Computed values

MgZnS2 in P3m1, +3% uniaxial strain along [1-100] / DFT (r2SCAN) / calculated smallest direct gap 2.891 eV
rubidium cadmium indium bromide RbCdInBr6 in #149 / DFT (PBEsol) / elastic constant C33 12.15 GPa / elastic constant C44 5.42 GPa / Poisson's ratio (Hill average) 0.331 / longitudinal speed of sound in a polycrystal 2.245 km/s / transverse speed of sound in a polycrystal 1.129 km/s / elastic Debye temperature 114.1 K
wurtzite aluminium nitride, applied [0001]–[11-20] shear of +2.25% / BEEF-vdW / calculated smallest direct gap 4.209 eV [experimental value: unstrained AlN (adamantine, P63mc): band gap = 6.2 eV (300 K)]
YScAsTe in R3m / PET-OMat-S (machine-learned potential) / elastic constant C44 51.96 GPa / Poisson's ratio (Hill average) 0.240 / longitudinal speed of sound in a polycrystal 4.757 km/s / transverse speed of sound in a polycrystal 2.781 km/s / elastic Debye temperature 313.7 K